Simulation summary

formula; symmetry; functional; result
NiZnTe3O8; C2; HSE06; "calculated smallest direct gap 4.42 eV; calculated band gap with SOC 4.32 eV"
BiYTe3; R3m; HSE06; calculated smallest direct gap 1.30 eV